DFT results

A Ga atom (neighbours O at 1.89, 1.94, 1.97 and 1.99 Å; H at 1.64 Å; nearest metal In at 2.97 Å; 1.64 Å from the defect) at an O vacancy holding one H (charge 0; as H on metal; the missing O was bonded to 2 In, 1 Ga and 1 Zn; nearest metals Ga at 2.1 Å, In at 2.2 Å, Zn at 2.3 Å, In at 2.3 Å and Zn at 3.3 Å) in a-InGaZnO4 was studied in HSE06 on r2SCAN geometries (remark: a learned potential made the glass; the structure isn't a minimum in HSE06; it may ionize in a larger cell; this form is never the stable one in HSE06), where its net s spin on the atom (in its PAW sphere) equals 0.010 electrons, its net p spin on the atom (in its PAW sphere) equals 0.012 electrons and its net d spin on the atom (in its PAW sphere) equals 0.003 electrons.